Simulation summary

r2SCAN run on Ti8Li5O16 (No. 1) finished: average interband ε2 from 800 to 2500 nm = 14.0, spectrally averaged (700–1350 nm) volume-normalised absorption of a small nanosphere in water = 8.74 μm² per μm³, spectrally averaged (400–700 nm) volume-normalised absorption of a small nanosphere in water = 20.0 μm² per μm³
Boltzmann equation in r2SCAN+D4 run on As2Te2Se (No. 166) finished: mean fractional phonon linewidth at T = 300 K from r²SCAN Boltzmann transport calculations = 15.72 %
r2SCAN run on potassium plumbate (No. 36) finished: density ρ = 4.98 g/cm³, ΔE vs. competing phases = 29 meV/atom, E_coh = 3.55 eV per atom
Boltzmann equation in r2SCAN run on orthorhombic barium metaniobate (No. 20) finished: ratio of coherence conductivity κc to total lattice thermal conductivity κL at 300 K (BTE with the r2SCAN functional) = 34.00 %, maximum-to-minimum directional phonon thermal conductivity ratio at 300 K from the r²SCAN functional = 1.29, smallest principal value of the lattice thermal conductivity tensor at 300 K calculated with the r²SCAN functional = 1.79 W/m·K, average frequency-normalised phonon broadening at 300 K at the r2SCAN level = 3.7 %, r2SCAN BTE lattice thermal conductivity at 300 K, averaged over x, y and z = 1.97 W/m·K
r2SCAN+rVV10 run on ZnTbKTe3 (No. 63) finished: shear modulus of elasticity = 11 GPa, E-modulus = 28 GPa
r2SCAN run on PrGa3B4O12 (No. 155) finished: density ρ = 4.93 g/cm³, ΔE vs. competing phases = 7 meV/atom
r2SCAN run on NbTiC2 (No. 166) finished: shear modulus of elasticity = 210 GPa, E-modulus = 507 GPa
r2SCAN run on SrGd2O4 (Pnma) finished: frequency of the lowest-lying optic mode at the zone centre = 53 cm^-1
r2SCAN, from the optical spectrum run on BaNb7O9 (P4/mmm) finished: plasma frequency of the Drude term = 2.96 eV
r2SCAN+rVV10 run on In3CuSb2Te2 (No. 115) finished: atomic volume = 32.3 Å³/atom
r2SCAN, intrinsic part, bands filled at 300 K run on Tl3Pd2Na (No. 63) finished: σSH (r2SCAN, spin ∥ spin current) = 214 ħ/e S/cm, spin Hall conductivity (r2SCAN) = 476 ħ/e S/cm
r2SCAN+rVV10, from the Fermi surface run on Bi2Sn5In2 (No. 12) finished: direction-averaged plasma frequency = 6.49 eV
TASK run on N2S3O (No. 19) finished: calculated Eg^dir − Eg (TASK) = 0.00 eV
AMSET (on r2SCAN's bands) run on Tl2Nb3Cl9 (C2/m) finished: electron drift mobility in the photodiode = 0.1 cm²/(V s), hole mobility in the photodiode = 0.8 cm²/(V s)
isotropic Eliashberg theory in PBEsol run on InTi2N MAX phase finished: superconducting transition temperature from isotropic Eliashberg theory = 0.5 K; vs measured: superconducting temperature 7.3 K (Cr2AlC type, polycrystal, resistivity)
r2SCAN run on Zr4Cu3 (I4/mmm), (107) surface finished: surface energy per unit area = 1.74 J m⁻²